DFT results

HSE06 hybrid DFT run on wurtzite-stannite MnCu₂GeS₄ finished: calculated bandgap energy = 2.1 eV [measured: band gap 2.21 eV]
HSE06 hybrid DFT run on NaNdO2 (I41/amd) (remark: 4f levels left out) finished: calculated bandgap energy = 5.0 eV
HSE06 hybrid DFT run on CaSbO₂Cl (P2₁/m, No. 11) finished: calculated bandgap energy = 4.3 eV
HSE06 hybrid DFT run on AlIn₂As₃ (I4̄m2, No. 119) finished: calculated bandgap energy = 1.1 eV